DFT results

Compound  Case  Theory  Remark  Quadrupole coupling C_Q of ¹⁷O [MHz]  Field-gradient asymmetry η
low-density amorphous InGaZnO4 (5.53 g/cm³)  O atom (bonded to 2 In and 3 Zn at 1.98 to 2.32 Å), quenched, defect-free, sample ID 4  DFT-r2SCAN  such values missed their lab check; a learned potential made the glass  -1.54  0.46